Computed values

| Compound | Space group | Functional | Result |
|---|---|---|---|
| intermetallic Co₃Ni | R3̄m | r2SCAN | reflectance at a wavelength of 450 nm 60 %; reflectance at a wavelength of 550 nm 63 %; reflectance at a wavelength of 633 nm 67 %; reflectance at a wavelength of 650 nm 67 % |
| intermetallic Ba₂MgZn | P4/mmm | r2SCAN | atomic volume 37.6 Å^3/atom |
| InCrBr2F | P4/mmm | HSE06 | max. abs. magnetic moment per Cr atom (within atomic spheres) 3.07 Bohr magnetons |
| intermetallic Y₄MgIn₂ | R3̄m | r2SCAN | N(E_F) 0.48 per eV per atom |
| C₈H₁₁NO₇ | P1̄ | HSE06 | theoretical smallest valence-to-conduction band separation at the same k-point 2.70 eV; theoretical electronic band gap E_g with SOC included 2.70 eV |
| Ra₂CaPuO₆ (radium calcium plutonium oxide) | C2/m | r²SCAN+U | mean Bader effective charge Q_B of Ra 1.63 e; mean Bader effective charge Q_B of Ca 1.58 e; mean Bader effective charge Q_B of Pu 2.62 e; mean Bader effective charge Q_B of O -1.24 e |
| intermetallic CaIn₈ | I4/mmm | r2SCAN | absorption cross section per particle volume (C_abs/V) for a small sphere immersed in water, 400 to 700 nm 4.7 μm²/μm³; absorption cross section per particle volume (C_abs/V) for a small sphere immersed in water, 700 to 1350 nm 1.4 μm²/μm³ |
| disodium hexafluorotitanate | P321 | r2SCAN | Ti–F nearest-neighbor distance 1.87 Å; Na–F nearest-neighbor distance 2.21 Å |
| NH₄SmHP₃O₁₀ | P1̄ | r²SCAN+rVV10 | shear modulus of elasticity 27.9 GPa; modulus of elasticity 70.1 GPa; Poisson ratio (ν) 0.26; ρ 3.35 g/cm3; bulk modulus (K) 43.5 GPa; A^U 0.95 |
| stannic iodate | P1̄ | r²SCAN+rVV10 | effective hole mass for density of states calculations 2.5 m0; VB effective density of states at 300 K 9.9e+19 cm^-3; energy spacing of the two uppermost valence bands 0.28 eV |
| VCo2Zn | P4/mmm | r2SCAN | mean V Bader volume 9.4 Å³; mean Co Bader volume 12.9 Å³; mean Zn Bader volume 11.9 Å³ |
| ScMoO4Br | C2/m | r²SCAN shifted to the HSE06 gap | refractive index n_b at 589 nm 1.98; refractive index at 589 nm in a direction 12° from the a axis 1.99; refractive index at 41° from [001] at a wavelength of 589 nm 2.02 |